Ga at the bcc Mo Σ17 (530)[001] symmetric tilt grain boundary, 1 solute atom per 0.87 nm² / RPBE (remark: the same calculation in r2SCAN missed its lab check) / solute segregation energy to the lowest-energy site from a substitutional site in bulk Mo (negative if bound) -0.38 eV